When a surface Ru atom (bonded to O and 9 Ru, and to 2 C of the adsorbate; 1.0 Å below the adsorbate-free surface's top heavy atom) beside intact adsorbed 3-hexyne on Ru(0001), with a quarter layer of O in hcp hollows (2×2) (coverage 0.99 per nm²) is calculated with r2SCAN ΔSCF on r2SCAN+rVV10 geometries (remark: its lab check passed, but had no case like this), the E<sub>B</sub>(Ru 3d5/2) (E<sub>F</sub> = 0, calibrated to one experimental line) is 280.26 eV, the Ru 3d5/2 chemical shift referenced to the substrate's own Ru 3d5/2 line is 0.26 eV, the initial-state contribution to the Ru 3d5/2 core-level shift relative to the substrate peak is 0.23 eV and the final-state relaxation term in BE(Ru 3d5/2) − BE(substrate Ru 3d5/2) is 0.03 eV.